formula & space group & theory & magnetic moment per atom [μB per atom] \\
\hline
SrNi2Si & R-3m & DFT-r2SCAN & 0.00 \\